Q: What does r²SCAN give for NbV2TiO8 [P2/m] (pressure: 2.5 GPa)?
A: The magnetization M is 0.25 Bohr magnetons per atom.

Q: What does vdW-DF2 give for VHf4SSe9 [P3m1] (constrained to the Hf4ZrSSe9 lattice)?
A: The magnetization M is 0.07 Bohr magnetons per atom.

Task: estimate the GGA-PBEsol result for CrNbZrC [P-6m2].
Answer: magnetization M 0.14 Bohr magnetons per atom

Task: estimate the LDA result for Ni6IrFe [P4/mmm].
Answer: magnetization M 0.78 Bohr magnetons per atom